Calculated properties

Formula, Symmetry, System, Functional, Remark, Result
wurtzite AlN, P63mc, "Hg on Al's site, charge 0, spin 1/2, about C3v symmetry, nucleus: Al with 4 N at 1.89 to 1.90 Å, 2.78 Å from the atom with the most spin", r2SCAN on HSE06 geometries, -, quadrupole coupling eQVzz/h of ²⁷Al 1.60 MHz; net spin on the atom (in its Voronoi cell) -0.002 electrons
alpha-Al₂O₃, R3̄c, "Ge-C pair (Ge_Al–C_Al), charge +1, spin 1/2, about C3 symmetry, nucleus: Al with 6 O at 1.88 to 1.96 Å, 2.75 Å from the atom with the most spin", DFT-HSE06, -, quadrupole coupling eQVzz/h of ²⁷Al 1.84 MHz; field-gradient asymmetry η 0.00; net spin on the atom (in its Voronoi cell) 0.011 electrons; net s spin on the atom (in its PAW sphere) -0.001 electrons; net d spin on the atom (in its PAW sphere) 0.002 electrons
HfZrO₄, Pc, "Al-Al pair (Al_Zr–Al_Hf), polar orthorhombic phase, Hf and Zr in alternate (001) planes, charge -1, spin 1/2, about C1 symmetry, nucleus: Al with 6 O at 1.90 to 2.16 Å, part of the defect, 4.28 Å from the atom with the most spin", r2SCAN on HSE06 geometries, this charge is never the stable one, quadrupole coupling eQVzz/h of ²⁷Al 3.17 MHz; net spin on the atom (in its Voronoi cell) 0.000 electrons